crystal  symmetry  case  method  result
Li3ScAt6  C2/m  -  r²SCAN+rVV10  cell volume per atom 34.4 Å3/atom
KHf₂SbS₆  C2/m, No. 12  -  r²SCAN+rVV10  formation energy from the elements -1.43 eV atom⁻¹
Cs₃WMoN₅  R3c, No. 161  temperature: 300  r²SCAN  maximum directional lattice thermal conductivity at 300 K from the Boltzmann transport equation with r2SCAN 0.96 W/mK; κL (avg., isotopically pure, 300 K, r2SCAN-BTE) 0.72 W/mK; 4-phonon to total scattering rate ratio for heat-carrying modes (phonon BTE, r2SCAN, 300 K) 16.1 %; phonon mean-free-path at a normalised accumulated thermal conductivity of 0.5 at 300 K (Peierls–Boltzmann equation, r²SCAN) 12.1 nm; aa component of the lattice thermal conductivity tensor at 300 K (BTE with r2SCAN force constants) 0.59 W/mK; BTE-calculated b-direction phonon thermal conductivity κph at 300 K in r2SCAN 0.59 W/mK
Sr₂PtInGaAs₃  P3m1, No. 156  (10-13) face  r²SCAN  surface energy γ 0.76 J/m²